With DFT (PBEsol), we obtain for the (10-10) surface of Sc3Ir2In3 (space group P-62m) (19.2 Å thick film) a work function of 3.55 eV.
Calculations on the (010) surface of Nb3Ru (space group Immm) (9.0 Å thick film) with r2SCAN meta-GGA yield a work function of 4.44 eV.